reaction Ru(EtCp)(dmpd)* → Ru(CH3C(CH)CHC(CH2)CH3)(EtCp)* + H* on Ru(0001) precovered with 5.0 O per nm², 1.59 nm² cell, dmpd: 2,4-dimethylpentadienyl; harmonic transition-state theory on optB88-vdW//rev-vdW-DF2 (remark: the same calculation in rev-vdW-DF2 missed its lab check on clean surfaces' barriers; may be too fast, as any rise to the separated fragments isn't counted); log10 of the forward rate constant in s⁻¹ at 200 °C 5.9; log10 of the forward rate constant in s⁻¹ at 300 °C 7.1; log10 of the forward rate constant in s⁻¹ at 400 °C 8.0
elementary step SiH2Cl2* → SiHCl2* + H* on the Si-terminated (011) surface of IrSi (axes b < a < c); harmonic transition-state theory on optB88-vdW//rev-vdW-DF2 (remark: the same calculation in rev-vdW-DF2 missed its lab check on barriers); log10 of the forward rate constant in s⁻¹ at 200 °C 11.3; log10 of the forward rate constant in s⁻¹ at 300 °C 11.5; log10 of the forward rate constant in s⁻¹ at 400 °C 11.6; log10 kb (s⁻¹ per site, unit coverages) at 300 °C 0.0; log10 of the reactive uptake coefficient per gas-surface collision at T = 300 °C -0.6
decomposition of surface-bound CH4 to surface-bound CH3 and hydrogen adatom on Rh(111); harmonic transition-state theory on optB88-vdW//rev-vdW-DF2 (remark: the same calculation in rev-vdW-DF2 missed its lab check on barriers); log10 of the forward rate constant in s⁻¹ at 200 °C 4.8; log10 of the forward rate constant in s⁻¹ at 300 °C 5.9; log10 of the forward rate constant in s⁻¹ at 400 °C 6.7; log10 kb (s⁻¹ per site, unit coverages) at 300 °C 8.9; log10 of the reactive uptake coefficient per gas-surface collision at T = 300 °C -5.0
CH3C(CH2)N* + O* → CH3C(CH)N* + OH* on Mo(321); harmonic transition-state theory on r2SCAN+rVV10//rev-vdW-DF2 (remark: the same calculation in rev-vdW-DF2 missed its lab check on barriers); log10 of the forward rate constant in s⁻¹ at 200 °C, per site at unit coverages 1.4; log10 of the forward rate constant in s⁻¹ at 300 °C, per site at unit coverages 3.6; log10 of the forward rate constant in s⁻¹ at 400 °C, per site at unit coverages 5.2; log10 kb (s⁻¹ per site, unit coverages) at 300 °C 4.9
reaction SiHI* → SiH* + I* on Si-terminated ZrSi2(021) (axes c < a < b); harmonic transition-state theory on optB88-vdW//rev-vdW-DF2 (remark: the same calculation in rev-vdW-DF2 missed its lab check on barriers); log10 of the forward rate constant in s⁻¹ at 200 °C 10.6; log10 of the forward rate constant in s⁻¹ at 300 °C 11.0; log10 of the forward rate constant in s⁻¹ at 400 °C 11.2; log10 kb (s⁻¹ per site, unit coverages) at 300 °C 3.1
surface reaction SiCl3OCH(CH2N(CH3)2)(CH3)(ads) → dmap(ads) + SiCl3(ads) on δ-Ni2Si(100) (Ni termination, b < a < c), dmap: 1-dimethylamino-2-propoxide; harmonic transition-state theory on optB88-vdW//rev-vdW-DF2 (remark: the same calculation in rev-vdW-DF2 missed its lab check on barriers; it probably has a faster way to split; DFT didn't follow the whole path); log10 of the forward rate constant in s⁻¹ at 200 °C 2.7; log10 of the forward rate constant in s⁻¹ at 300 °C 4.4; log10 of the forward rate constant in s⁻¹ at 400 °C 5.6; log10 kb (s⁻¹ per site, unit coverages) at 300 °C -1.2; log10 of the reactive uptake coefficient per gas-surface collision at T = 300 °C 0.0
reaction Si(CH3)2(OC(CF3)(CHC(CF3)(O)))* → hfac* + Si(CH3)2* on Ir(111), hfac: hexafluoroacetylacetonate; harmonic transition-state theory on optB88-vdW//rev-vdW-DF2 (remark: the same calculation in rev-vdW-DF2 missed its lab check on barriers); log10 of the forward rate constant in s⁻¹ at 200 °C 6.8; log10 of the forward rate constant in s⁻¹ at 300 °C 8.1; log10 of the forward rate constant in s⁻¹ at 400 °C 9.0; log10 kb (s⁻¹ per site, unit coverages) at 300 °C 10.8
the reaction Ta(NH2)Br5* → Ta(HBr)(NH)Br4* on N-terminated ε-TaN(10-11); harmonic transition-state theory on r2SCAN+rVV10//rev-vdW-DF2 (remark: the same calculation in rev-vdW-DF2 missed its lab check on barriers; the barrier may be far too high, as the path may not begin at the reactant's lowest pose); log10 of the forward rate constant in s⁻¹ at 200 °C -11.1; log10 of the forward rate constant in s⁻¹ at 300 °C -6.9; log10 of the forward rate constant in s⁻¹ at 400 °C -3.9; log₁₀ of the backward rate constant kb (s⁻¹) at 300 °C 4.9
AlH(CH3)2(ads) → Al(CH3)2(ads) + H(ads) on θ-CuAl2(001) (Al termination, Cu precoverage 21.9 nm⁻²), 1.46 nm² surface supercell; harmonic transition-state theory on r2SCAN+rVV10//rev-vdW-DF2 (remark: the same calculation in rev-vdW-DF2 missed its lab check on clean surfaces' barriers; the surface itself rearranges; the layer rearranges into a lower form than its reference; it may split as it lands; the layer has a lower arrangement that the search missed; the barrier may be too high, as the path starts above the reactants' lowest state; counts from the reactant's rearranged layer; the layer is metastable); log10 of the forward rate constant in s⁻¹ at 200 °C 8.7; log10 of the forward rate constant in s⁻¹ at 300 °C 9.7; log10 of the forward rate constant in s⁻¹ at 400 °C 10.3
reaction AlH(Me-amd)* → Al(Me-amd)* + H* on Al/Rh-terminated RhAl(110), Me-amd: N,N'-dimethylacetamidinate; harmonic transition-state theory on rev-vdW-DF2 (remark: this method missed its lab check on barriers); log10 of the forward rate constant in s⁻¹ at 200 °C 12.9; log10 of the forward rate constant in s⁻¹ at 300 °C 13.0; log10 of the forward rate constant in s⁻¹ at 400 °C 13.0; log10 kb (s⁻¹ per site, unit coverages) at 300 °C 12.6
SiBr2Cl(a) → SiBrCl(a) + Br(a) step on the C49-TiSi2(021) slab terminated by Si (bulk cell with a < c < b); harmonic transition-state theory on RPBE//rev-vdW-DF2; log10 of the forward rate constant in s⁻¹ at 200 °C 7.1; log10 of the forward rate constant in s⁻¹ at 300 °C 8.1; log10 of the forward rate constant in s⁻¹ at 400 °C 8.8; log10 kb (s⁻¹ per site, unit coverages) at 300 °C 2.6
transfer of SiCl2 from adsorbed cyclo[C(CH2CH3)(SiCl2)CHCHCHCH] to the Si-terminated (111) face of CoSi2 to leave an adsorbed EtCp ligand; harmonic transition-state theory on RPBE//rev-vdW-DF2; log10 of the forward rate constant in s⁻¹ at 200 °C 9.0; log10 of the forward rate constant in s⁻¹ at 300 °C 10.0; log10 of the forward rate constant in s⁻¹ at 400 °C 10.6; log10 kb (s⁻¹ per site, unit coverages) at 300 °C 2.9